First-principles data

compound, symmetry, system, functional, remark, result
Sr2MgWO6, I4/m, "(001) surface, ending in Sr2O2 over MgWO4, from the bulk band edges", HSE06, -, E_vac − E_VBM 5.44 eV
MgCd4S5, "R3m, No. 160", Li on the Mg site, DD-RSH-CAM, -, (+/-) transition level above the valence band 0.93 eV; (+/-) transition level below the conduction band 2.12 eV
SrZn2O3, "Immm, No. 71", "La on the Sr site, at the chemical potential limit most favorable to the defect", r2SCAN with HSE06 band edges, -, midgap formation energy -0.24 eV
HfRh3B, Pm-3m, "(111) surface, ending in HfRh3 over B", r2SCAN, -, E_vac − E_F 5.10 eV
Ag2CdSnSe2S2, "Fmm2, No. 42", "Sb on the Sn site, at the chemical potential limit most favorable to the defect", r2SCAN+rVV10 with HSE06 band edges, -, midgap formation energy 0.67 eV
SnO2 (tin dioxide), "Pbcn, No. 60", "(110) surface plane, O termination above Sn, O and O", r2SCAN, -, E_SS − E_V (filled surface states) 0.81 eV; mean tensile surface stress (τ_11 + τ_22)/2 0.0 N/m
Cu2MgSiTe4, I-42m, F on Te's site, HSE06, -, (+/-) transition level above the valence band 0.85 eV; (+/-) transition level below the conduction band 0.71 eV
AuGeAs, "C2, No. 5", H interstitial defect, HSE06, -, (+/0) donor level above the valence band 0.45 eV; donor ionization energy (+/0) 0.00 eV
CdIn4As4S, "R3m, No. 160", "Co on the In site, 3a site at x = 0, y = 0, z = 0.2, growth conditions giving the lowest defect formation energy", r2SCAN+rVV10 with HSE06 band edges, -, formation energy in the 0 charge state with the Fermi level at the valence band maximum 1.52 eV; formation energy in the -1 charge state with the Fermi level at the valence band maximum 1.66 eV; formation energy in the -2 charge state with the Fermi level at the valence band maximum 3.03 eV
TiC (titanium carbide), "Fm-3m, No. 225", "vacancy-mediated Pd diffusion on the Ti sublattice, rock-salt", r2SCAN, "The search reached its limit of time before it had tried every likely hop, so a lower path is likelier than usual; The C atoms round a vacancy of Ti can bond to each other in many ways, of which a search meets only some", barrier to long-range migration in three dimensions 6.43 eV; energy of the highest-lying transition state in which the impurity atom moves 4.42 eV
NbFeP, "Pnma, No. 62", "(210) surface plane, P termination above Nb", r2SCAN, -, outward relaxation of surface P atoms relative to the slab center 0.00 Å
K2Mg2AsP, "P4mm, No. 99", "O on the As site, at the chemical potential limit most favorable to the defect", r2SCAN+rVV10 with HSE06 band edges, -, formation energy in the +1 charge state with the Fermi level at the valence band maximum 0.41 eV; formation energy in the 0 charge state with the Fermi level at the valence band maximum 2.08 eV; formation energy in the -1 charge state with the Fermi level at the valence band maximum 4.61 eV
Zn0.5Fe0.5Ta2O6, "P4_2/mnm, No. 136", disordered solid solution, r2SCAN+U, -, average nearest-neighbor distance d(Fe–O) 2.14 Å; average nearest-neighbor distance d(Zn–O) 2.12 Å
α-quartz silica, "P3_221, No. 154", O self-interstitial adjacent to As on the Si site, HSE06, the host may rearrange around As_Si–O_i(-3); As_Si–O_i(-3) may not be converged, "binding energy ((As_Si–O_i)′′′ from As_Si′ + O_i′′, energy released on pairing) -0.96 eV"
Nb6Ni16Si7, Fm-3m, "(100) surface, ending in 4 Ni over 4 Ni and Nb", r2SCAN, -, E_vac − E_F 4.81 eV
EuYbH2I2, "P4mm, No. 99", -, HSE06, -, calculated monolayer bandgap E_g 2.59 eV